Calculated properties

DFT-r2SCAN run on MgTlInCl4 (Cm) finished: mean nearest-neighbour (NN) distance of thallium for a coordination number of 7 = 3.301 Å, mean nearest-neighbour (NN) distance of indium for a coordination number of 7 = 3.266 Å
DFT-r2SCAN run on MgTl2Cl4 (C2/m) finished: mean nearest-neighbour (NN) distance of thallium for a coordination number of 7 = 3.263 Å